DFT results

According to rev-vdW-DF2, CH<sub>3</sub>O on Ru(0001) with 3.1 Me-amd nm⁻² preadsorbed (1.59 nm² cell, Me-amd: N,N'-dimethylacetamidinate) has a shortest O–Ru bond length between adsorbate and surface of 2.03 Å, a max. C-H bond length (adsorbate) of 1.15 Å and a d_C–O of the adsorbed species of 1.37 Å.